{"formula": "CdZnO2", "sg": "Cm", "xc": "DFT-PBE", "remark": "doubtful: the gap is so narrow that the bands may be crossed or inverted", "computed bandgap [eV]": 0.07}